{"formula": "2H-AlN", "case": "Va_Al-Si_Al complex, charge +1, spin 3/2, about C1 symmetry, nucleus: Al with 4 N at 1.86 to 1.92 Å, 4.6 Å from the atom with the most spin", "xc": "DD-PBE0 on HSE06 geometries", "remark": "the ground state is unsure", "²⁷Al CQ [MHz]": -4.76, "N↑ − N↓ in the atom's Voronoi cell [electrons]": -0.002}